crystal  symmetry  system  functional  remark  ²⁵Mg Fermi contact term a_iso [MHz]  ²⁵Mg axial hyperfine parameter b (A∥ = a + 2b) [MHz]
HZO  Pc, No. 7  carbon–magnesium complex (C_O–Mg_Hf), polar orthorhombic phase, Hf and Zr in alternate (001) planes, charge -1, spin 1/2, on the O site with 2 Hf and 1 Zr at a mean 2.11 Å, about C1 symmetry, nucleus: Mg with 6 O at 1.96 to 2.44 Å and 1 C at 2.33 Å, part of the defect, 2.33 Å from the atom with the most spin  PBEsol on HSE06 geometries  the isotropic part lacks core polarization  1.47  -0.36
4H-silicon carbide  -  magnesium–titanium complex (Mg_Si–Ti_Si), 4H polytype, charge 0, spin 1, on the quasi-cubic site of Si and the quasi-cubic site of Si, about C1 symmetry, nucleus: Mg with 4 C at 2.04 to 2.14 Å, part of the defect, 2.14 Å from the atom with the most spin  HSE06 hybrid DFT  the ground state is unsure; the isotropic part lacks core polarization  8.67  1.84
magnesia  -  sodium–vacancy complex (Na_Mg–V_Mg), charge -1, spin 1, about C2v symmetry, nucleus: Mg with 6 O at 2.02 to 2.17 Å, 2.17 Å from the atom with the most spin, mean of 2 alike  PBEsol on HSE06 geometries  the isotropic part lacks core polarization  1.45  -0.32
theta-Al2O3  C2/m  Mg on Al's site next to Mg on Al's site, charge +1, spin 3/2, on the Al site with 4 O at a mean 1.77 Å and the Al site with 6 O at a mean 1.93 Å, about C1 symmetry, nucleus: Mg with 4 O at 1.85 to 1.93 Å, part of the defect, 1.91 Å from the atom with the most spin  HSE06 hybrid DFT  the isotropic part lacks core polarization  3.11  -0.07
gallium(III) nitride  -  calcium–magnesium complex (Ca_Ga–Mg_Ga), charge 0, spin 1, about C1 symmetry, nucleus: Mg with 4 N at 2.00 to 2.09 Å, part of the defect, 2.09 Å from the atom with the most spin  r²SCAN on HSE06 geometries  the isotropic part lacks core polarization  2.00  -0.18
β-silicon nitride  -  hafnium–magnesium complex (Hf_Si–Mg_Si), charge -1, spin 1/2, about Cs symmetry, nucleus: Mg with 4 N at 1.90 to 2.01 Å, part of the defect, 2.01 Å from the atom with the most spin  PBEsol on HSE06 geometries  the isotropic part lacks core polarization  2.12  -0.15
bixbyite indium(III) oxide  Ia3̄, No. 206  magnesium–silicon complex (Mg_In–Si_In), charge +1, spin 1/2, on the In site with 6 O at a mean 2.18 Å and the In site with 6 O at a mean 2.19 Å, about C1 symmetry, nucleus: Mg with 5 O at 2.06 to 2.15 Å, part of the defect, 2.13 Å from the atom with the most spin  HSE06 hybrid DFT  a lower, rearranged state exists; the isotropic part lacks core polarization  2.34  -0.27
m-hafnia  -  magnesium–tungsten complex (Mg_Hf–W_Hf), charge -2, spin 1, about C1 symmetry, nucleus: Mg with 6 O at 2.03 to 2.25 Å, part of the defect, 3.16 Å from the atom with the most spin  r²SCAN on HSE06 geometries  the isotropic part lacks core polarization  -0.92  -0.14
carbon  Fd3̄m, No. 227  boron–magnesium complex (B_C–Mg_C), charge +1, spin 1, about C3v symmetry, nucleus: Mg with 1 B at 1.87 Å and 11 C at 1.92 to 2.57 Å, part of the defect, 1.92 Å from the atom with the most spin  PBEsol on HSE06 geometries  the isotropic part lacks core polarization  8.19  2.23
gallium(III) arsenide  -  magnesium–vacancy complex (Mg_Ga–V_As), charge +1, spin 1/2, about C3v symmetry, nucleus: Mg with 3 As at 2.55 to 2.56 Å, part of the defect, 4.09 Å from the atom with the most spin  r²SCAN on HSE06 geometries  this charge is never the stable one; not fully relaxed; the isotropic part lacks core polarization  -4.13  -1.22
c-boron nitride  -  magnesium–vacancy complex (Mg_B–V_N), charge +1, spin 1/2, about C3v symmetry, nucleus: Mg with 3 N at 1.91 Å, part of the defect, 2.48 Å from the atom with the most spin  r²SCAN on HSE06 geometries  the isotropic part lacks core polarization  -43.9  -5.24